First-principles data

Formula & Functional & Remark & E$_{segr}$ vs the solute in its ground-state site in bulk Rh (<0 = bound) [eV] \\
\hline
intergranular phosphorus diffusion along the Σ3(111)[1$\bar{1}$0] symmetrical tilt boundary in fcc rhodium & RPBE & the same calculation in r2SCAN missed its lab check & -0.08 \\